DFT results

| Crystal | System | Functional | Remark | ν_anh (Morse estimate) [cm-1] |
|---|---|---|---|---|
| α-cristobalite SiO2(101) slab bearing 4.9 single silanols (≡Si-OH) per square nanometer of surface | band of the O-H stretch of hydrogen-bonded OH bonded to Si (the lower in wavenumber of 2 such; one mode per cell) at the reacting site after the step O-H* + Mo(NtBu)2(NMe2)2 → O-Mo(NtBu)2(NMe2)* + HNMe2, 1.6 nm² cell | r2SCAN+rVV10 | such values missed their lab check in r2SCAN+rVV10; the product may have lower forms; rough for a hydrogen-bonded group | 2725 |
| β-Si3N4(0001) (NH2: 6.0 nm⁻², NH: 6.0 nm⁻²) | band of the N-H stretch of weakly hydrogen-bonded NH bonded to two Si (one mode per cell) at the reacting site before the step N-H* + Hf(NEtMe)4 → N-Hf(NEtMe)3* + HNEtMe, 1.5 nm² cell | r2SCAN+rVV10 | such values missed their lab check in r2SCAN+rVV10; rough for a hydrogen-bonded group | 3222 |